With r2SCAN on HSE06 geometries, we obtain for a La_Hf center in m-HfO2 (charge +1, spin 1, about C1 symmetry, nucleus: Hf with 7 O at 2.00 to 2.31 Å, 2.11 Å from the atom with the most spin) (remark: a lower, rearranged state exists; the isotropic part lacks core polarization) a Hf-177 isotropic HFCC of -9.88 MHz and a ¹⁷⁷Hf dipolar HFC A_dip (A∥ = A_iso + 2A_dip) of -0.55 MHz.